DFT results

formula & symmetry & method & theoretical bandgap [eV] \\
\hline
LiB26N26 & R-3 & hybrid DFT (HSE06) & 0.00 \\